Computed values

ZrTiSiGe (Pmm2, orthorhombic) (uniaxial [100] strain of +1.5%) was studied in PBEsol, where its density of states within about 0.2 eV of the Fermi level equals 0.534 states/eV per atom, its mean Fermi velocity equals 3.610 10⁵ m/s, its energy relative to the unstrained cell equals 1.695 meV/atom and its uniaxial stress, positive in tension equals 2.218 GPa.

Within AM05, TiWCSi (R3m) is found to have a density of states within about 0.2 eV of the Fermi level of 0.739 states/eV per atom and a mean Fermi velocity of 3.724 10⁵ m/s.

Within r2SCAN, CsBa (C2/m) (+1% uniaxial strain along [010]) is found to have a density of states within about 0.2 eV of the Fermi level of 1.390 states/eV per atom.

Within revPBE, Fe3Co (Pm-3m) (on the lattice of Fe3Pt) is found to have a density of states within about 0.2 eV of the Fermi level of 1.323 states/eV per atom, a spin polarisation near the Fermi level of -77.41 % and a largest spin moment on one atom of 2.802 μB.

Within PBEsol, B2 CoFe (Pm-3m) (at 12 GPa) is found to have a density of states within about 0.2 eV of the Fermi level of 0.751 states/eV per atom, a spin polarisation near the Fermi level of -64.38 % and a largest spin moment on one atom of 2.641 μB. Experiment gives CoFe (ordered CsCl type, Pm-3m) at ambient pressure an ordered moment of 3.05 μB (for Fe, approximate).

Ir<sub>3</sub>NiSi<sub>4</sub> (R3, rhombohedral) was studied in LAK, where its density of states within about 0.2 eV of the Fermi level equals 0.265 states/eV per atom.

Within LDA, hcp Ru (P63/mmc) (+2.25% biaxial strain in the (10-10) plane, other dimensions held) is found to have a density of states within about 0.2 eV of the Fermi level of 0.876 states/eV per atom and a mean Fermi velocity of 6.097 10⁵ m/s.

Within PBEsol, LaCuPb (P63/mmc) (remark: doubtful) is found to have a density of states within about 0.2 eV of the Fermi level of 0.288 states/eV per atom.

Within PBEsol, Ge2SiC (P-4m2) (+1% biaxial strain in the (001) plane) is found to have a density of states within about 0.2 eV of the Fermi level of 0.071 states/eV per atom, an energy relative to the unstrained cell of 1.767 meV/atom and a mean in-plane stress, positive in tension of 1.941 GPa.

Within PBEsol, Ca<sub>3</sub>Zr<sub>3</sub>Sn<sub>2</sub>C<sub>2</sub> (P-4m2, tetragonal) is found to have a density of states within about 0.2 eV of the Fermi level of 0.501 states/eV per atom.

Within PBEsol, HfZr (P-6m2) (at 3 GPa) is found to have a density of states within about 0.2 eV of the Fermi level of 0.894 states/eV per atom and a mean Fermi velocity of 3.046 10⁵ m/s.

Within r2SCAN, HfSi (Cmmm) (on the lattice of TiSi) is found to have a density of states within about 0.2 eV of the Fermi level of 0.296 states/eV per atom and a mean Fermi velocity of 7.309 10⁵ m/s.

SiGe (P6<sub>3</sub>/mmc, hexagonal) was studied in RPBE, where its density of states within about 0.2 eV of the Fermi level equals 0.376 states/eV per atom, its mean Fermi velocity equals 11.44 10⁵ m/s, its shear modulus (Hill average) equals 22.18 GPa, its Young's modulus (Hill average) equals 59.33 GPa and its energy relative to the P3m1 structure equals 348.4 meV/atom.

Pt<sub>2</sub>Si<sub>3</sub>C<sub>3</sub>Sn<sub>2</sub> (P3m1, trigonal) (+1.2% (11-20) biaxial strain) was studied in optB88-vdW, where its density of states within about 0.2 eV of the Fermi level equals 0.301 states/eV per atom.

Pd<sub>2</sub>GeSi (P2<sub>1</sub>, monoclinic) (+1.2% (001) biaxial strain) was studied in LDA, where its density of states within about 0.2 eV of the Fermi level equals 0.309 states/eV per atom.

SrCuOS (Cmcm, orthorhombic) was studied in PBE, where its density of states within about 0.2 eV of the Fermi level equals 0.186 states/eV per atom.

Within PBE+D3(BJ), PtSSe (P-6m2, hexagonal) is found to have a density of states within about 0.2 eV of the Fermi level of 0.578 states/eV per atom.

InAgTe<sub>2</sub> (P-42<sub>1</sub>m, tetragonal) (+1.5% (100) biaxial strain) was studied in PBE (remark: doubtful), where its density of states within about 0.2 eV of the Fermi level equals 0.292 states/eV per atom.

Ga<sub>4</sub>C (P-43m, cubic) was studied in rev-vdW-DF2, where its density of states within about 0.2 eV of the Fermi level equals 0.317 states/eV per atom.

Within PBE+D3, BaAu<sub>2</sub> (P6/mmm, hexagonal) (remark: doubtful) is found to have a density of states within about 0.2 eV of the Fermi level of 0.306 states/eV per atom and a mean Fermi velocity of 7.046 10⁵ m/s.

InAl2 (Immm) was studied in PBE (remark: doubtful: the k-mesh, or the interpolation on it, may be too coarse), where its density of states within about 0.2 eV of the Fermi level equals 0.456 states/eV per atom and its mean Fermi velocity equals 12.78 10⁵ m/s.

Ba<sub>3</sub>Al<sub>2</sub>Pb<sub>2</sub> (Immm, orthorhombic) was studied in r2SCAN, where its density of states within about 0.2 eV of the Fermi level equals 0.328 states/eV per atom.

Within PBE, CaZrPd<sub>4</sub>Bi<sub>2</sub> (R-3m, rhombohedral) is found to have a density of states within about 0.2 eV of the Fermi level of 0.251 states/eV per atom.

Mg2Zn (R32) was studied in BLYP, where its density of states within about 0.2 eV of the Fermi level equals 0.324 states/eV per atom.